Computed values

Task: estimate the r2SCAN meta-GGA result for Hg$_{3}$Pb$_{2}$Se$_{2}$Te$_{3}$ [C2/m].
Answer: average Pb-site bond length (6 nearest neighbors) 3.185 Å

Task: estimate the r2SCAN meta-GGA result for Pb$_{3}$SSn$_{2}$Te$_{4}$ [C2/m].
Answer: average Pb-site bond length (6 nearest neighbors) 3.197 Å